## amorphous InGaZnO4 (cooled at 270 K/ps), O atom (bonded to 1 In and 3 Zn; 3.98 Å from the defect) at an O vacancy holding one H (charge -1; as H on metal; the missing O was bonded to 2 In, 1 Ga and 1 Zn; nearest metals In at 1.9 Å, Ga at 1.9 Å, Zn at 2.0 Å, In at 2.7 Å and Ga at 3.6 Å)
HSE06 on r2SCAN geometries results
remark: such values missed their lab check; a learned potential made the glass; it may ionize in a larger cell; metals trap two of the electrons, and in HSE06 such forms are almost never as stable as charge +1
¹⁷O quadrupolar coupling constant C_Q: -2.83 MHz